| crystal | case | method | remark | result |
|---|---|---|---|---|
| isolated neutral Na–Ar atom pair | lowest electronic state found, head-on collision, by centre-of-mass energy | scalar-relativistic ωB97M-V | not checked against measurements | r_min at 1 eV 2.144 Å; r_min at 3 eV 1.832 Å; r_min at 10 eV 1.511 Å; r_min at 30 eV 1.204 Å; r_min at 100 eV 0.842 Å; r_min at 300 eV 0.604 Å |
| an isolated pair of neutral P and Cu atoms | lowest electronic state found, head-on collision, by centre-of-mass energy | scalar-relativistic r2SCAN | not checked against measurements | r_min at 1 eV 1.582 Å; r_min at 3 eV 1.504 Å; r_min at 10 eV 1.341 Å; r_min at 30 eV 1.130 Å; r_min at 100 eV 0.883 Å; r_min at 300 eV 0.685 Å |
| isolated neutral In–Te atom pair | lowest electronic state found, head-on collision, by centre-of-mass energy | scalar-relativistic Hartree-Fock | not checked against measurements | r_min at 1000 eV 0.734 Å; r_min at 3000 eV 0.529 Å |
| isolated neutral Ni–In atom pair | lowest electronic state found, head-on collision, by centre-of-mass energy | scalar-relativistic LDA | not checked against measurements | r_min at 1000 eV 0.615 Å; r_min at 3000 eV 0.4444 Å |